Computed values

Compound	Space group	Method	Result
CdMo6S8	R-3	r2SCAN	mean Bader charge (Cd) 1.00 e; mean Bader charge (Mo) 1.03 e; mean Bader charge (S) -0.90 e
rhombohedral InK₄I₅	R3̄m, rhombohedral	r2SCAN+rVV10	mean Bader charge (K) 0.83 e; mean Bader charge (In) 0.64 e; mean Bader charge (I) -0.79 e